DFT results

| Crystal | Space group | System | Method | Specific surface energy [J/m2] |
|---|---|---|---|---|
| monoclinic Nb7P4 (31-3) surface | #12 | - | r2SCAN | 2.0 |
| orthorhombic TiZnCu2Se4 (010) surface | #31 | - | r2SCAN | 0.2 |
| rhombohedral GaTe (11-20) surface | #160 | - | r²SCAN+rVV10 | 0.7 |
| YFe2SiC | Cmcm | (110) surface | r²SCAN+rVV10 | 2.4 |